{"formula": "strontium iron oxide (SrFe2O4)", "sg": "P21/m, no. 11", "xc": "r²SCAN+U", "electrons per atom (filled shells, Fe 3d)": 5.7, "band centre from the valence band top (filled shells, Fe 3d) [eV]": -5.78, "electrons per atom (filled shells, O 2p)": 5.2, "band centre from the valence band top (filled shells, O 2p) [eV]": -2.68}